Crystal; Space group; Case; Method; Remark; Result
niobium diselenide; P63/mmc; two-dimensional structure, 1 layer; LDA; -; density of states within about 0.2 eV of the Fermi level 0.904 states/eV per atom
Ru2CoCu; Pmmm; (110) surface, 6.3 Å film; PBEsol; doubtful; density of states within about 0.2 eV of the Fermi level 1.438 states/eV per atom
MoSi2-type Au2Al; I4/mmm; -; vdW-DF-cx; -; "density of states within about 0.2 eV of the Fermi level 0.229 states/eV per atom; mean Fermi velocity 11.89 10⁵ m/s"
thorium monoantimonide; -; (001)-oriented slab, about 13 Å thick; PBEsol; -; density of states within about 0.2 eV of the Fermi level 0.801 states/eV per atom
HfLiGa; P-6m2; (11-20) surface, 6.6 Å film; PBEsol; -; density of states within about 0.2 eV of the Fermi level 1.118 states/eV per atom
ordered Ta0.5Nb0.5C; R-3m; -; r²SCAN+SOC; -; "density of states within about 0.2 eV of the Fermi level 0.331 states/eV per atom; mean Fermi velocity 7.637 10⁵ m/s"
RuFe2Ni; P4/mmm; (110) surface, 4.2 Å film; PBE; -; "density of states within about 0.2 eV of the Fermi level 1.238 states/eV per atom; spin polarisation near the Fermi level 9.55 %; largest spin moment on one atom 3.021 μB"
L12 TiZn3; Pm-3m; (1 1 1) surface, 13.4 Å film; optB86b-vdW; -; density of states within about 0.2 eV of the Fermi level 0.784 states/eV per atom
cubic tantalum carbide; -; -; r2SCAN; -; "density of states within about 0.2 eV of the Fermi level 0.299 states/eV per atom; mean Fermi velocity 10.08 10⁵ m/s"
ω-zirconium; P6/mmm; (0001) surface, 11.4 Å film; PBE; -; density of states within about 0.2 eV of the Fermi level 1.188 states/eV per atom
ZrN; P63/mmc; (10-10) surface, 11.0 Å film; PBEsol; doubtful; density of states within about 0.2 eV of the Fermi level 0.354 states/eV per atom
marcasite FeTe2; Pnnm; (001) surface, 3.8 Å film; r2SCAN; doubtful; density of states within about 0.2 eV of the Fermi level 0.794 states/eV per atom
TiTaAl4; Amm2; (0 1 0) surface, 5.9 Å film; r²SCAN+SOC; -; density of states within about 0.2 eV of the Fermi level 0.560 states/eV per atom
silver; -; (1 1 1) surface, 21.5 Å film; PBE; -; density of states within about 0.2 eV of the Fermi level 0.291 states/eV per atom
α-Bi2Pd; -; (0 0 1) surface, 22.4 Å film; r2SCAN; -; density of states within about 0.2 eV of the Fermi level 0.420 states/eV per atom
WMo2; I4/mmm; (0 0 1) surface, 9.4 Å film; PBEsol; -; density of states within about 0.2 eV of the Fermi level 0.969 states/eV per atom
IrPtSi2; P21/m; -; PBE; -; density of states within about 0.2 eV of the Fermi level 0.137 states/eV per atom
CuFeCl4; C2/m; two-dimensional structure, 2 layers; rev-vdW-DF2; -; "density of states within about 0.2 eV of the Fermi level 0.610 states/eV per atom; spin polarisation near the Fermi level -94.84 %; largest spin moment on one atom 3.666 μB"
CSi4; C2/m; (010) surface, 7.0 Å film; PBE; -; density of states within about 0.2 eV of the Fermi level 0.157 states/eV per atom
La2Ni2I; P-6m2; -; PBEsol; -; density of states within about 0.2 eV of the Fermi level 0.920 states/eV per atom
TaN; P-62m; (10-10) surface, 16.6 Å film; revPBE; -; density of states within about 0.2 eV of the Fermi level 0.243 states/eV per atom
Ag3Pt; Pm-3m; (1 1 1) surface, 4.6 Å film; PBE+SOC; doubtful; density of states within about 0.2 eV of the Fermi level 0.464 states/eV per atom
Zr2Ir; I4/mcm; (1 0 1) surface, 10.6 Å film; PBEsol; -; density of states within about 0.2 eV of the Fermi level 1.163 states/eV per atom
NiSi; -; (001) film, about 11 Å thick, with Ti for the outermost Ni; r2SCAN; -; density of states within about 0.2 eV of the Fermi level 0.506 states/eV per atom